Calculated properties

PBE gives tetragonal Sr2RuSnO6 (strontium ruthenium tin oxide) (P4/mmm) (under 2 GPa) (remark: not the ground state) a unit cell dimension a of 4.000 Å, a lattice constant c of 8.156 Å, a calculated density of 6.250 g/cm³, a nearest-neighbor distance averaged over all atoms of 2.163 Å, a shortest O nearest-neighbour distance of 2.000 Å and a largest O–ligand distance in the first coordination shell of 2.073 Å.
PBE+U predicts that Pb3V2Ge4O14 (P321) has a unit cell dimension a of 8.710 Å and a lattice constant c of 4.930 Å.